* CaMgHf₂N₄ in R-3m: r2SCAN meta-GGA average volume per atom 12.1 A^3/atom
* BaSr₂BiI₃ in P4/mmm: HSE06 hybrid DFT average volume per atom 46.1 A^3/atom
* ordered BeSe₀.₃₇₅S₀.₆₂₅ in P-4: HSE06 hybrid DFT average volume per atom 15.3 A^3/atom
* BaCeO(O2)2 in Pmmm: r2SCAN meta-GGA average volume per atom 14.1 A^3/atom